Task: estimate the DD-PBE0 on HSE06 geometries result for substitutional nitrogen on the oxygen site next to substitutional nitrogen on the oxygen site in bixbyite yttria (charge +3, spin 1/2, about C1 symmetry, nucleus: Y with 5 O at 2.15 to 2.31 Å and 1 N at 2.62 Å, 3.35 Å from the atom with the most spin) (remark: the isotropic part lacks core polarization).
Answer: isotropic part of the ⁸⁹Y hyperfine tensor -8.94 MHz and A_dip(⁸⁹Y) (A∥ = A_iso + 2A_dip) -1.76 MHz